Computed values

[CCSD(T)//ωB97X-D3(BJ)] gas-phase dissociation LaH(OEt)2 → LaH(OEt) + OEt (remark: not checked against measurements; a structure keeps a stray imaginary mode): bond dissociation energy D_0 = 4.87 eV
[CCSD(T)//ωB97X-D3(BJ)] gas-phase dissociation RhCp(OH2) → RhCp + H2O (remark: not checked against measurements): bond dissociation energy D_0 = 0.64 eV
[ωB97M-V//ωB97X-D3(BJ)] the gas-phase dissociation NiCl2(tmeda) → NiCl2 + tmeda, tmeda: tetramethylethylenediamine (remark: not checked against measurements): bond dissociation energy D_0 = 2.39 eV
[r²SCAN-D4//ωB97X-D3(BJ)] gas-phase dissociation Sn(OEt)4 → Sn(OEt)3 + OEt (remark: not checked against measurements; a structure keeps a stray imaginary mode): bond dissociation energy D_0 = 2.86 eV
[ωB97M-V//ωB97X-D3(BJ)] gas-phase dissociation Co(acac)(CO) → Co(CO) + acac, acac: acetylacetonato (remark: not checked against measurements; spin-contaminated): bond dissociation energy D_0 = 4.51 eV
[PBE0-D3(BJ)//ωB97X-D3(BJ)] gas-phase dissociation Hf(NMe2)3(O2CH) → Hf(NMe2)2(O2CH) + NMe2 (remark: not checked against measurements): bond dissociation energy D_0 = 4.05 eV
[ωB97M-V//ωB97X-D3(BJ)] gas-phase dissociation Cr(CO)4(CNMe) → Cr(CO)4 + CNMe, CNMe: methyl isocyanide (remark: not checked against measurements): bond dissociation energy D_0 = 1.72 eV
[ωB97M-V//ωB97X-D3(BJ)] gas-phase dissociation PMe2(tBu) → PMe(tBu) + CH3 (remark: not checked against measurements): bond dissociation energy D_0 = 3.17 eV
[r²SCAN-D4//ωB97X-D3(BJ)] the gas-phase dissociation Ti(OMe)4(SMe2) → Ti(OMe)3(SMe2) + OCH3 (remark: not checked against measurements): bond dissociation energy D_0 = 4.07 eV
[PBE0-D3(BJ)//ωB97X-D3(BJ)] the gas-phase dissociation Co(CO)2(NO)(py) → Co(CO)(NO)(py) + CO, py: pyridine (remark: not checked against measurements): bond dissociation energy D_0 = 1.27 eV
[PBE0-D3(BJ)//ωB97X-D3(BJ)] gas-phase dissociation Mo(CO)5(SMe2) → Mo(CO)5 + Me2S (remark: not checked against measurements): bond dissociation energy D_0 = 1.42 eV
[PBE0-D3(BJ)//ωB97X-D3(BJ)] gas-phase dissociation Ti(OMe)4(AsH3) → Ti(OMe)4 + AsH3 (remark: not checked against measurements): bond dissociation energy D_0 = 0.12 eV
[PBE0-D3(BJ)//ωB97X-D3(BJ)] gas-phase dissociation Sb(NEtMe)2(OH) → Sb(NEtMe)2 + OH (remark: not checked against measurements): bond dissociation energy D_0 = 3.53 eV
[B2GP-PLYP-D3(BJ)//ωB97X-D3(BJ)] gas-phase dissociation Fe(CO)3(thf) → Fe(CO)2(thf) + CO, thf: tetrahydrofuran (remark: not checked against measurements; spin-contaminated): bond dissociation energy D_0 = 1.83 eV
[CCSD(T)//ωB97X-D3(BJ)] dissociation of gaseous Mo(C6H6)(CO) into Mo(CO) and C6H6 (remark: not checked against measurements; some of this molecule's thresholds have a large triples correction): bond dissociation energy D_0 = 3.03 eV
[B2GP-PLYP-D3(BJ)//ωB97X-D3(BJ)] the gas-phase dissociation NbHEt4 → NbHEt3 + C2H5 (remark: not checked against measurements): bond dissociation energy D_0 = 1.99 eV
[ωB97M-V//ωB97X-D3(BJ)] gas-phase dissociation TaO(OH)(OtBu)2 → Ta(OH)(OtBu)2 + O (remark: not checked against measurements): bond dissociation energy D_0 = 7.85 eV
[PBE0-D3(BJ)//ωB97X-D3(BJ)] gas-phase dissociation MgPhCl → MgPh + Cl (remark: not checked against measurements): bond dissociation energy D_0 = 4.69 eV
[PBE0-D3(BJ)//ωB97X-D3(BJ)] the gas-phase dissociation PMe2(NEtMe) → PMe2 + NEtMe (remark: not checked against measurements): bond dissociation energy D_0 = 2.77 eV
[r²SCAN-D4//ωB97X-D3(BJ)] gas-phase dissociation Cu(OH)(iPr-amd) → Cu(iPr-amd) + OH, iPr-amd: N,N'-diisopropylacetamidinato (remark: not checked against measurements): bond dissociation energy D_0 = 3.58 eV
[PBE0-D3(BJ)//ωB97X-D3(BJ)] gas-phase dissociation IrCp(CO)(thf) → IrCp(thf) + CO, thf: tetrahydrofuran (remark: not checked against measurements; a ground state's spin is unsure): bond dissociation energy D_0 = 3.03 eV
[PBE0-D3(BJ)//ωB97X-D3(BJ)] gas-phase dissociation Zr(OMe)4(SMe2) → Zr(OMe)3(SMe2) + OCH3 (remark: not checked against measurements): bond dissociation energy D_0 = 4.60 eV
[r²SCAN-D4//ωB97X-D3(BJ)] the gas-phase dissociation VH(NHMe)3 → V(NHMe)3 + H (remark: not checked against measurements): bond dissociation energy D_0 = 2.57 eV
[PBE0-D3(BJ)//ωB97X-D3(BJ)] gas-phase dissociation MnCp(CO)2(CNMe) → MnCp(CO)2 + CNMe, CNMe: methyl isocyanide (remark: not checked against measurements; the double hybrid and the other functionals disagree; a ground state's spin is unsure): bond dissociation energy D_0 = 1.99 eV
[r²SCAN-D4//ωB97X-D3(BJ)] the gas-phase dissociation Pd(OH)(Me-amd) → Pd(OH) + Me-amd, Me-amd: N,N'-dimethylacetamidinato (remark: not checked against measurements): bond dissociation energy D_0 = 2.96 eV
[PBE0-D3(BJ)//ωB97X-D3(BJ)] the gas-phase dissociation BPhCl2 → BPhCl + Cl (remark: not checked against measurements): bond dissociation energy D_0 = 5.17 eV
[ωB97M-V//ωB97X-D3(BJ)] gas-phase dissociation Ti(GeH3)(NMe2)3 → Ti(GeH3)(NMe2)2 + NMe2 (remark: not checked against measurements): bond dissociation energy D_0 = 3.45 eV
[ωB97M-V//ωB97X-D3(BJ)] gas-phase dissociation S(OH)(OtBu) → S(OtBu) + OH (remark: not checked against measurements): bond dissociation energy D_0 = 3.12 eV
[B2GP-PLYP-D3(BJ)//ωB97X-D3(BJ)] gas-phase dissociation Zr(OMe)4(NCMe) → Zr(OMe)4 + MeCN, NCMe: acetonitrile (remark: not checked against measurements): bond dissociation energy D_0 = 0.29 eV
[PBE0-D3(BJ)//ωB97X-D3(BJ)] gas-phase reaction AsH2[N(SiMe3)2] → AsH2 + N(SiMe3)2, hmds: bis(trimethylsilyl)amido (remark: not checked against measurements): bond dissociation energy D_0 = 2.84 eV
[ωB97M-V//ωB97X-D3(BJ)] gas-phase dissociation WCl5(thf) → WCl4(thf) + Cl, thf: tetrahydrofuran (remark: not checked against measurements): bond dissociation energy D_0 = 2.64 eV
[CCSD(T)//ωB97X-D3(BJ)] gas-phase dissociation Ge(allyl)Cl3 → GeCl3 + allyl (remark: not checked against measurements): bond dissociation energy D_0 = 2.81 eV